copper [Fm-3m], foreign Sb atom on the (111) crystal face, unreconstructed, with the A step (close-packed, with a square microfacet), on the vicinal (557) surface with terraces 12.4 Å wide, one Sb per 7.6 Å of step by r2SCAN+rVV10 on rescaled PBEsol geometries (remark: this method missed its lab check) -> step binding energy (most stable step site vs. most stable terrace site, positive if the step is favored) 0.45 eV, change in step energy per unit length on moving Sb from the terrace to the step -59 meV/Å, base-10 logarithm of the occupation of the most favourable step site relative to the most favourable terrace site (dilute Boltzmann approximation, 25 °C) 7.5, base-10 logarithm of the occupation of the most favourable step site relative to the most favourable terrace site (dilute Boltzmann approximation, 200 °C) 4.7, base-10 logarithm of the occupation of the most favourable step site relative to the most favourable terrace site (dilute Boltzmann approximation, 400 °C) 3.3